Computed values

compound; case; method; remark; result
a-Al2O3/a-InGaZnO4 interface with a nearby oxygen vacancy; 1.5 Å deep in the a-InGaZnO4 layer measured from interface 1, bonded to 1 Ga and 2 In; HISS; "one site in one model; the glass itself may hold the carrier; a nearby site is lower; a lower state of another sort isn't counted; the carrier is trapped on other atoms nearby; a lower structure may be missing; the same calculation in HSE06 missed its lab check"; transition level above valence band of amorphous InGaZnO4 (+2/0) 3.32 eV
an O vacancy near the interface of amorphous SiO2 on amorphous InGaZnO4 (model 2); 5.5 Å into the amorphous InGaZnO4 from interface 2, at a site bonded to 3 Ga + 1 In; HISS; "one site in one model; a metastable level in HSE06; the glass itself may hold the carrier; not converged with the cell's size; the same calculation in HSE06 missed its lab check"; transition level above valence band of amorphous InGaZnO4 (+1/0) 3.41 eV